Simulation summary

At the PBE0-D3(BJ)//ωB97X-D3(BJ) level, the gas-phase dissociative electron attachment e⁻ + Mo(NtBu)2Br → Mo(NtBu)Br⁻ + NtBu (remark: not checked against measurements) shows a thermochemical threshold energy at 0 K of 3.24 eV.
At the r²SCAN ΔSCF level, an In atom (with a share of the trapped electrons; neighbours O at 2.14, 2.16 and 2.17 Å; nearest metal Ga at 2.67 Å; 3.5 Å from the defect) at interstitial H (charge -1; as a hydroxyl; nearest metals Ga at 2.4 Å, Ga at 2.5 Å, In at 2.7 Å, In at 2.7 Å and Ga at 2.7 Å) in amorphous In-Ga oxide (In:Ga = 1:1) (remark: not checked against measurements; a learned potential made the glass; metals trap two of the electrons, and in HSE06 such forms are almost never as stable as charge +1; includes a lasting rearrangement of the glass; without the cell's charged background, about 0.2 eV higher per unit of positive charge) shows a core-level In 3d binding-energy shift (relative to its element's mean in the defect-free film) of -0.50 eV.
At the r²SCAN level, a Fe-on-Zn substitution (Fe_Zn) in B4 ZnO (ground-state structure at each charge state q) (remark: not checked against measurements) shows a lowest principal value of the elastic dipole (positive if it expands the crystal) (charge +1, Fermi level at the valence band top) of 1.6 eV, a middle principal value of the elastic dipole (positive if it expands the crystal) (charge +1, Fermi level at the valence band top) of 2.6 eV and a highest principal value of the elastic dipole (positive if it expands the crystal) (charge +1, Fermi level at the valence band top) of 2.6 eV.
At the DD-PBE0 level, the F_O defect in a-In-Ga-O (In/Ga = 3/1) (mean value over the sites) (remark: a learned potential made the glass; not checked against measurements; some sites trap no further electrons; some of its traps are shallow in r2SCAN, and may ionise in a larger cell) shows a transition level below conduction band (+1/-1) of -0.99 eV.
At the LAK on r²SCAN geometries level, a Zn atom (bonded to 4 O at 1.93 to 2.08 Å) in a-InGaZnO4 (low density, 5.53 g/cc) (pristine structure from quench run 6) (remark: such values missed their lab check; a learned potential made the glass; the sign means little, as η is near 1) shows a quadrupole coupling C_Q of ⁶⁷Zn of 21.6 MHz.
According to r²SCAN+rVV10//rev-vdW-DF2, the formation of HfI* and HI* from HfI2* and H* on the silicon-terminated HfSi(210) surface (indexed with b < c < a) (remark: this method puts whole depositions too far uphill) has a reaction energy (each species adsorbed separately) of 2.55 eV.
At the rev-vdW-DF2 level, cyclo[CCHCHCHCHCH]* → cyclo[CCCHCHCHCH]* + H* on Ru(0001) shows a C-H distance in the transition state (breaking bond) of 1.49 Å, a magnitude of the transition state's imaginary frequency (rigid slab) of 728 cm-1, a net Bader charge on the adsorbate in the transition state of -0.45 e and a zero-point correction to the forward barrier of -0.11 eV.
According to HSE06, L12 PdCu3 (Pm-3m) (r2SCAN structure) has a ballistic conductance per area (across the (001) plane) of 0.822 ×10¹⁵ S/m², a ballistic conductance per area (across the (110) plane) of 0.885 ×10¹⁵ S/m² and a ballistic conductance per area (across the (111) plane) of 0.884 ×10¹⁵ S/m².